Calculated properties

T-phase (P42/nmc) HfO2 (001) film with 6 layers of metal ions and vacuum on both sides, orientation given for a 3.6 × 3.6 × 5.2 Å bulk cell, excess oxygen bound as peroxide, 1 O per 25 Å² cell on each surface by r²SCAN+rVV10 (remark: not checked against measurements; it may have no barrier to the lower form; only metastable) → vertical distance from cation layer 1 to cation layer 2, counted from the face where the vacuum level is higher 2.578 Å, vertical distance from cation layer 2 to cation layer 3, counted from the face where the vacuum level is higher 2.592 Å, vertical distance from cation layer 3 to cation layer 4, counted from the face where the vacuum level is higher 2.588 Å, vertical distance from cation layer 4 to cation layer 5, counted from the face where the vacuum level is higher 2.593 Å, vertical distance from cation layer 5 to cation layer 6, counted from the face where the vacuum level is higher 2.599 Å
α-quartz SiO2 (P3221), C on O's site next to interstitial Cu, charge 0, spin 1/2, about C1 symmetry, nucleus: O with 2 Si at 1.60 to 1.63 Å, 2.77 Å from the atom with the most spin by PBEsol on HSE06 geometries → ¹⁷O isotropic hyperfine coupling constant -15.4 MHz, A_dip(¹⁷O) (A∥ = A_iso + 2A_dip) -4.09 MHz, ¹⁷O quadrupole coupling constant -4.75 MHz, Voronoi atomic spin population ρ 0.028 electrons